formula  system  functional  computed smallest direct gap [eV]
CuInS2  (010) film, about 8 Å thick (on the ordered crystal's own axes), with Se for the outermost S  HSE06  1.854